Computed values

r2SCAN+rVV10//rev-vdW-DF2 run on the reaction CH3NH* → CH3N* + H* on Al/Ir-terminated IrAl(110) (remark: not checked against measurements) finished: ΔE_r (each adsorbed species calculated separately) = -0.37 eV